First-principles data

Compound	Space group	Theory	Formation energy per atom [eV per atom]
BaBrPSr	#160	PET-OMat-S+D3(BJ) (machine-learned potential)	-1.7
Co3Ni2Pd	#123	r2SCAN	0.0
CeIrSb	#62	PBEsol	-0.8
Cu2NbSb6Ta3	#42	PET-OMAD-S (machine-learned potential)	-0.1